Calculations on a sheet of ordered Sn₀.₅Ge₀.₅Se with RPBE (remark: doubtful) yield an electron affinity of 3.18 eV.